Compound  Case  Functional  Remark  Vacancy-hop activation energy relative to Pd self-diffusion (migration barrier difference minus binding energy) [eV]
Ga on Pd's site in amorphous Pd80Si20  mean over sites  RPBE on r2SCAN geometries  the same calculation in r2SCAN missed its lab check; a learned potential made the glass; some hops end in hardly any well; only 1 site gave a value; sites were chosen for an easy hop of the host's atom  -0.15